1. ordered In<sub>0.5</sub>Ga<sub>0.5</sub>Se (P-3m1, no. 164), nanosheet, 1-layer slab: r²SCAN+D3(BJ) (remark: doubtful: it includes the strain energy of another functional's geometry) formation energy -0.6 eV per atom
2. K2AgSb (Cmcm): SevenNet-l3i5 (machine-learned potential) formation energy -0.4 eV per atom
3. AlGaO<sub>3</sub> (R-3, no. 148): DFT (r2SCAN) (remark: doubtful: it includes the strain energy of another functional's geometry) formation energy -2.7 eV per atom
4. Cd<sub>3</sub>Mg<sub>3</sub>SeTe<sub>5</sub> (P3m1, no. 156): PBEsol+D3(BJ) (remark: doubtful: it includes the strain energy of another functional's geometry) formation energy -0.5 eV per atom
5. AlGaInN<sub>3</sub> (Cm, no. 8): DFT-PBE formation energy -0.6 eV per atom
6. Zn<sub>2</sub>CdMgO<sub>4</sub> (Amm2, no. 38): DFT-PBE formation energy -1.6 eV per atom
7. AlInPSb (R3m, no. 160): revPBE (remark: doubtful: it includes the strain energy of another functional's geometry) formation energy -0.2 eV per atom
8. InGaAl2O6 (R3): DFT (r2SCAN) (remark: doubtful: it includes the strain energy of another functional's geometry) formation energy -2.6 eV per atom